At the DFT-PBEsol level, a sheet of MnPTe₃ (-1.5% in-plane biaxial strain) shows an electronic density of states near the Fermi level (within about 0.2 eV) of 0.714 states/eV per atom, a spin polarisation near the Fermi level of -44.12 % and a largest local spin magnetic moment μ_spin of 1.713 Bohr magnetons.
According to PBE+D3(BJ), trigonal ReHfS₂Te₂ (P3m1) (lattice parameters set to MoReS₂Te₂ values) has an electronic density of states near the Fermi level (within about 0.2 eV) of 0.771 states/eV per atom.
According to DFT-PBEsol, tetragonal MnBaPAs (I4/mmm) (pressure: 0.5 GPa) (remark: doubtful) has an electronic density of states near the Fermi level (within about 0.2 eV) of 0.438 states/eV per atom.
According to DFT-PBEsol, B2 ruthenium aluminide (Pm-3m) has an electronic density of states near the Fermi level (within about 0.2 eV) of 0.778 states/eV per atom, an average Fermi velocity of 5.671 10⁵ m/s and a temperature of fusion (T_fus) of 2541 K. In the lab, it shows a melting point of 2050 °C, or 2323 K.
According to DFT-PBEsol, Ga2NP (P3m1) (at 10 GPa) has an electronic density of states near the Fermi level (within about 0.2 eV) of 0.077 states/eV per atom.
According to DFT-PBE, orthorhombic InNi₂YLu (Amm2) has an electronic density of states near the Fermi level (within about 0.2 eV) of 0.554 states/eV per atom.
At the DFT-PBEsol level, hexagonal AgSc₂GeN₄ (P-6m2) (remark: doubtful) shows an electronic density of states near the Fermi level (within about 0.2 eV) of 0.200 states/eV per atom.
At the rev-vdW-DF2 level, monoclinic NiCoGeSi (P2₁) (-2% (001) biaxial strain) shows an electronic density of states near the Fermi level (within about 0.2 eV) of 0.430 states/eV per atom.
At the DFT (LDA) level, PbSnSeTe (P3m1) (on the lattice of PbHgSeTe) (remark: doubtful) shows an electronic density of states near the Fermi level (within about 0.2 eV) of 0.092 states/eV per atom.
According to DFT (r2SCAN), Li2AuSn (F-43m) (+2.4% biaxial strain in the (111) plane, other dimensions held) has an electronic density of states near the Fermi level (within about 0.2 eV) of 0.256 states/eV per atom, an average Fermi velocity of 10.45 10⁵ m/s, a strain energy per atom of 9.474 meV atom⁻¹ and an average in-plane stress (σxx + σyy)/2 (tensile > 0) of 3.592 GPa.
According to PBE+D3(BJ), cubic TlCsBr₃ (Pm-3m) (lattice parameters set to CsTlCl₃ values) has an electronic density of states near the Fermi level (within about 0.2 eV) of 0.197 states/eV per atom.
According to DFT-PBE, orthorhombic NbTiSi₂ (Pmmm) ([010] axis strained uniaxially by -1.5%) has an electronic density of states near the Fermi level (within about 0.2 eV) of 0.579 states/eV per atom, an average Fermi velocity of 4.629 10⁵ m/s, a strain energy per atom of 1.761 meV atom⁻¹ and a uniaxial stress (+ tensile, − compressive) of -2.317 GPa.